Simulation summary

1. Mo at the Cu/TaN coincidence phase boundary, (111) plane of Cu against the Ta-terminated (0001) plane of WC-type TaN, area per solute 0.66 nm², supercell with 4:3 surface cells, rotation angle 30°, in-plane strains in TaN of -0.6% and -0.6%: r2SCAN (remark: not checked against measurements; an idealized interface, with no sites tried inside the TaN; the host has moments that may be an artifact; the conductor would break within itself first) solute segregation energy to the free TaN fracture surface relative to a substitutional site in bulk Cu (negative if bound) -0.89 eV
2. sigma-5 (310)[001] symmetric tilt grain boundary in fcc Cu with Nb impurity, 0.81 nm² per solute atom: r2SCAN (remark: not checked against measurements) E_seg^FS (substitutional site in bulk Cu → as-cleaved surface site, negative = bound) 0.37 eV